Task: estimate the r2SCAN+rVV10 result for NH3 on θ = 0.25 ML O (fcc hollows, 2×2) on Ir(111) (coverage 0.98 × 10¹⁴ cm⁻², molecular state).
Answer: d_min(N_ads-Ir_surf) 2.13 angstrom and largest Δd(N-H) on adsorption 0.005 angstrom